DFT results

DFT-r2SCAN gives MgIn2CuAl3Ge2 (Amm2) a mean distance from In to its 11 nearest neighbours of 3.044 Å.